DFT results

Calculations on the reaction Si2H6(g) → Si2H5* + H* (dissociative adsorption) at the two atoms of one dimer (bare Si and bare Si) on H-terminated Si(001)-(2×1) except at the reaction site (surface cell area 2.36 nm²) with transition-state theory on HSE06-D3(BJ)//r2SCAN+rVV10 (remark: r2SCAN+rVV10 missed its lab check on barriers) yield a log k (base 10, s⁻¹) referenced to the adsorbed state, T = 800 °C of 11.5 and a log k (base 10, s⁻¹) referenced to the adsorbed state, T = 1000 °C of 11.7.
With transition-state theory on HSE06-D3(BJ)//r2SCAN+rVV10, we obtain for the etch step (*O)3SiF + HF(g) + HF(g) → (*O)2SiF2 + *OH + HF(g) (HF breaking the Si-O back bond, with a second HF as the proton's relay) on amorphous SiO₂ surface bearing 1.4 free OH groups per square nanometer (attack on the 1.65 Å bond of the Si with pre-reaction bonds to F (1.58 Å) and O (1.63, 1.63, 1.65 Å), in a cell of 1.45 nm²) (remark: r2SCAN+rVV10 missed its lab check on barriers; a lower adsorbed state, with the proton already passed, may exist; a lower path may exist; one patch of a glass that a learned potential made; one site of one small amorphous model; other bonds change too; the surface is metastable, as it has a lower form) a decadic logarithm of the barrier-crossing rate constant in s⁻¹ from the adsorbed state at 25 °C of -4.7, a decadic logarithm of the barrier-crossing rate constant in s⁻¹ from the adsorbed state at 250 °C of 2.6 and a decadic logarithm of the barrier-crossing rate constant in s⁻¹ from the adsorbed state at 600 °C of 6.5.
Calculations on the reaction AlCl3(g) → AlCl2* + Cl* (dissociative adsorption; AlCl2 goes to the N atom and Cl to the Ga atom) at two top atoms that surface each other across a trough (bare Ga and bare N) on adsorbate-free GaN(101̄0) (surface cell area 1.32 nm²) with transition-state theory on ωB97M-V//r2SCAN+rVV10 (remark: r2SCAN+rVV10 missed its lab check on barriers) yield a log k (base 10, s⁻¹) referenced to the adsorbed state, T = 700 °C of 10.9, a log k (base 10, s⁻¹) referenced to the adsorbed state, T = 900 °C of 11.1 and a log k (base 10, s⁻¹) referenced to the adsorbed state, T = 1100 °C of 11.3.
Calculations on the reaction SiH2Cl2(g) → SiH2Cl* + Cl* (dissociative adsorption) at neighbouring atoms of two dimers in one row (bare Ge and bare Ge) on H-terminated Si(001)-(2×1) except at the reaction site (surface cell area 2.36 nm²) with transition-state theory on r2SCAN+rVV10 (remark: this method missed its lab check on barriers; a barrierless path may exist) yield a log k (base 10, s⁻¹) referenced to the adsorbed state, T = 800 °C of 11.0 and a log k (base 10, s⁻¹) referenced to the adsorbed state, T = 1000 °C of 11.2.